According to LAK on r²SCAN geometries, an In atom (bonded to 5 O at 2.05 to 2.20 Å) (the lower in coupling of 2 such) in amorphous InGaZnO4 of low density (5.24 g/cm³) (defect-free, quenched sample 1) (remark: such values missed their lab check, which had only other elements; a learned potential made the glass; the sign means little, as η is near 1) has a quadrupole coupling C_Q of ¹¹⁵In of -236 MHz.